DFT-r2SCAN run on Co11Pb3Si2 in P4/mmm (remark: doubtful: the cell and its end members may not have kept one structure) finished: mixing energy relative to Co11Si5 and Co11Pb5 in the Pm-3m structure = 35.08 meV atom⁻¹